First-principles data

compound  space group  case  method  theoretical Eg [eV]
KNbO3  Amm2  started as Pm  B3PW91  3.70
Al8P5As3  Pm  on the lattice of Ga8P5As3  r2SCAN meta-GGA  2.04